DFT results

1. Al2AsCaGa in No. 156, -2% uniaxial strain along [0001]: PBE mean transverse strain 0.464 %
2. 2H-silver, -0.5% uniaxial strain along [0001]: PBE mean transverse strain 0.152 %
3. In8S3Se4Te in No. 156, +2% uniaxial strain along [1-100]: r2SCAN+D3(BJ) mean transverse strain -0.548 %
4. Bi2O2Se in I4/mmm, -2.4% uniaxial strain along [001]: PBEsol mean transverse strain 0.506 %
5. Mo5N8W3 in No. 187, +0.75% uniaxial strain along [0001]: r2SCAN mean transverse strain -0.181 %
6. ScCd4 in I4/m, -1% uniaxial strain along [001]: PBEsol mean transverse strain 0.338 %
7. GeO4Ti in No. 164, +0.75% uniaxial strain along [11-20]: PBEsol mean transverse strain -0.296 %
8. MgAu2Al in P63/mmc, -2% uniaxial strain along [0001]: PBE mean transverse strain 0.423 %
9. As2NiSn in No. 160, -2% uniaxial strain along [11-20]: PBE mean transverse strain 0.782 %
10. Ba2HfO6Zr in No. 123, -0.5% uniaxial strain along [110]: PBEsol mean transverse strain 0.131 %
11. sulvanite-type copper tantalum selenide in No. 215, -1.5% uniaxial strain along [111]: PBE (remark: doubtful) mean transverse strain 0.594 %
12. MnFe2Pt4Ni5 in P4mm, +3% uniaxial strain along [001]: PBEsol mean transverse strain -0.959 %
13. tetragonal perovskite BTO, -2.4% uniaxial strain along [110]: PBEsol mean transverse strain 0.932 %
14. aluminum oxide in No. 148, +1% uniaxial strain along [0001]: PBEsol mean transverse strain -0.124 %
15. MoSSe in No. 186, -0.8% uniaxial strain along [1-100]: PBE+D3(BJ) mean transverse strain 0.146 %
16. AlGaIn2P4 in No. 160, +2.4% uniaxial strain along [11-20]: PBE mean transverse strain -0.599 %
17. AlAsIn3P3 in No. 156, -0.75% uniaxial strain along [0001]: r2SCAN mean transverse strain 0.160 %
18. AuHf3Zn2 in No. 164, +3% uniaxial strain along [0001]: PBEsol mean transverse strain -1.028 %
19. h-scandium nitride, -1% uniaxial strain along [0001]: PBEsol mean transverse strain 0.231 %
20. NbP2Ta in No. 187, -2% uniaxial strain along [1-100]: PBE mean transverse strain 0.528 %
21. AlGaIn2O6 in No. 187, -1.5% uniaxial strain along [11-20]: LDA mean transverse strain 0.506 %
22. zirconium titanate in No. 119, +1.2% uniaxial strain along [110]: PBEsol mean transverse strain -0.498 %
23. rutile molybdenum dioxide, -2% uniaxial strain along [110]: PBE mean transverse strain 0.350 %
24. N3NbTa2 in No. 143, -1.6% uniaxial strain along [11-20]: r2SCAN mean transverse strain 0.419 %